Simulation summary

1. Cu3Ga [I4/mmm]: anisotropic Eliashberg theory in r2SCAN r2SCAN superconducting critical temperature from the anisotropic Eliashberg equations 0.0 K
2. ZnTi$_{4}$N$_{2}$ [Cmcm]: anisotropic Eliashberg theory in r2SCAN r2SCAN superconducting critical temperature from the anisotropic Eliashberg equations 0.0 K
3. Ba$_{3}$O$_{2}$Cl [P$\bar{3}$m1]: anisotropic Eliashberg theory in r2SCAN r2SCAN superconducting critical temperature from the anisotropic Eliashberg equations 1.1 K
4. OsLa$_{3}$Si$_{2}$ [Pnma]: anisotropic Eliashberg theory in r2SCAN r2SCAN superconducting critical temperature from the anisotropic Eliashberg equations 10.9 K